Simulation summary

r2SCAN meta-GGA run on X2-lutetium monosilicate, Oᵢ center finished: binding energy Eb of one inserted O atom = -1.17 eV, ΔV_rel(O_i) = 7.6 Å³, change in the cell's net magnetic moment due to a single oxygen interstitial = 0.00 μB
r2SCAN meta-GGA run on dizirconium silicide (No. 140), Oᵢ center (remark: in a cell of 18 atoms) finished: binding energy Eb of one inserted O atom = 4.43 eV, ΔV_rel(O_i) = 8.0 Å³
r2SCAN meta-GGA run on Sc₃Ti₃N₅ (No. 12), Oᵢ center (remark: with one N atom pushed out of its site) finished: binding energy Eb of one inserted O atom = 5.74 eV, ΔV_rel(O_i) = -1.6 Å³
r2SCAN meta-GGA run on 2H-YCuO2 (P63/mmc), interstitial O finished: binding energy Eb of one inserted O atom = 1.01 eV, ΔV_rel(O_i) = 2.2 Å³, change in the cell's net magnetic moment due to a single oxygen interstitial = 2 μB, magnitude of the relaxation volume of a single O interstitial = 2.2 Å³
r2SCAN meta-GGA run on Zr₃Si (No. 86), Oᵢ center finished: binding energy Eb of one inserted O atom = 5.01 eV, ΔV_rel(O_i) = 6.3 Å³, change in the cell's net magnetic moment due to a single oxygen interstitial = 0.00 μB
r2SCAN meta-GGA run on La₈Ni₃CoO₁₆ (No. 12), Oᵢ center finished: binding energy Eb of one inserted O atom = 1.27 eV, ΔV_rel(O_i) = -3.2 Å³, change in the cell's net magnetic moment due to a single oxygen interstitial = 0.08 μB, magnitude of the relaxation volume of a single O interstitial = 3.2 Å³
r2SCAN meta-GGA run on BaMn₄FeGe₂Sb (No. 123), Oᵢ center finished: binding energy Eb of one inserted O atom = 2.50 eV, ΔV_rel(O_i) = 3.2 Å³, change in the cell's net magnetic moment due to a single oxygen interstitial = 0.13 μB
r2SCAN meta-GGA run on Hf6MnOs5 (Immm), interstitial O finished: binding energy Eb of one inserted O atom = 3.18 eV, ΔV_rel(O_i) = 9.0 Å³, change in the cell's net magnetic moment due to a single oxygen interstitial = 1.98 μB
BEEF-vdW run on Ti₃Os₅Ge₂ (No. 166), Oᵢ center (remark: in a cell of 30 atoms, may include the filling of a band) finished: binding energy Eb of one inserted O atom = 0.17 eV
r2SCAN+U run on Ca₈Mg₅Fe₂Si₁₆O₄₈ (No. 5), Oᵢ center finished: binding energy Eb of one inserted O atom = -1.16 eV, ΔV_rel(O_i) = 4.0 Å³, change in the cell's net magnetic moment due to a single oxygen interstitial = 0.00 μB, magnitude of the relaxation volume of a single O interstitial = 4.0 Å³
r2SCAN meta-GGA run on Rb₂CaSiO₄ (No. 29), Oᵢ center finished: binding energy Eb of one inserted O atom = 0.05 eV, ΔV_rel(O_i) = -18.2 Å³, change in the cell's net magnetic moment due to a single oxygen interstitial = 0.00 μB
r2SCAN meta-GGA run on Hf₂AsTe (No. 194), Oᵢ center finished: binding energy Eb of one inserted O atom = 3.05 eV, ΔV_rel(O_i) = 11.0 Å³, change in the cell's net magnetic moment due to a single oxygen interstitial = 0.00 μB
DFT-LDA run on Zr₅Ge₄ (No. 193), Oᵢ center finished: binding energy Eb of one inserted O atom = 2.63 eV, ΔV_rel(O_i) = 10.4 Å³, change in the cell's net magnetic moment due to a single oxygen interstitial = 0.00 μB
r2SCAN meta-GGA run on LiCa3SbO6 (R-3c), interstitial O finished: binding energy Eb of one inserted O atom = -0.95 eV, ΔV_rel(O_i) = 13.9 Å³, change in the cell's net magnetic moment due to a single oxygen interstitial = 0.00 μB
r2SCAN meta-GGA run on Ca₂₀Si₈O₃₃(CO₃)₃ (No. 1), Oᵢ center finished: binding energy Eb of one inserted O atom = 0.49 eV, ΔV_rel(O_i) = -5.2 Å³, change in the cell's net magnetic moment due to a single oxygen interstitial = 0.00 μB
r2SCAN meta-GGA run on Hf4MnOs2Ir (P4/mmm), interstitial O finished: binding energy Eb of one inserted O atom = 3.08 eV, ΔV_rel(O_i) = 5.8 Å³, change in the cell's net magnetic moment due to a single oxygen interstitial = 0.00 μB